{"compound": "CoLi2MnO4", "space_group": "P2/c", "method": "PBEsol+DMFT at 600 K, paramagnetic", "largest DMFT instantaneous on-site magnetic moment (z component) [μ_B]": 3.13, "largest PM-state long-lived site magnetic moment along one axis calculated with DMFT [μ_B]": 3.0, "DMFT band gap in the paramagnetic phase [eV]": 2.6}